DFT results

Q: What does EAM (force field) give for WAl [#187] (remark: doubtful: it relaxed to a cell whose proportions differ from the given one's by over 8%)?
A: The volume is 17.4 Å³ per atom.